Simulation summary

[r2SCAN meta-GGA] La3Pd2Sn4 (C2/m): absorption of a small sphere in water (400 to 700 nm) = 16 μm²/μm³, absorption of a small sphere in water (700 to 1350 nm) = 6.5 μm²/μm³
[r2SCAN meta-GGA] MoRhPt (I4mm): absorption of a small sphere in water (400 to 700 nm) = 8.5 μm²/μm³, absorption of a small sphere in water (700 to 1350 nm) = 2.2 μm²/μm³
[r2SCAN meta-GGA] MnPd6Ge (P4/mmm): absorption of a small sphere in water (400 to 700 nm) = 13 μm²/μm³, absorption of a small sphere in water (700 to 1350 nm) = 4.7 μm²/μm³
[r2SCAN+rVV10] Rb2ScSe3 (Cmcm): absorption of a small sphere in water (400 to 700 nm) = 17 μm²/μm³, absorption of a small sphere in water (700 to 1350 nm) = 4.7 μm²/μm³
[r2SCAN meta-GGA] ScWB3 (Cmcm): absorption of a small sphere in water (400 to 700 nm) = 14 μm²/μm³, absorption of a small sphere in water (700 to 1350 nm) = 5.0 μm²/μm³
[r2SCAN meta-GGA] CaAg3Sn3 (R-3): absorption of a small sphere in water (400 to 700 nm) = 13 μm²/μm³, absorption of a small sphere in water (700 to 1350 nm) = 3.8 μm²/μm³
[r2SCAN meta-GGA] MgIrZnSi (P63mc): absorption of a small sphere in water (400 to 700 nm) = 13 μm²/μm³, absorption of a small sphere in water (700 to 1350 nm) = 5.5 μm²/μm³
[r2SCAN meta-GGA] CaRh2Ga3 (Cmcm): absorption of a small sphere in water (400 to 700 nm) = 25 μm²/μm³, absorption of a small sphere in water (700 to 1350 nm) = 6.1 μm²/μm³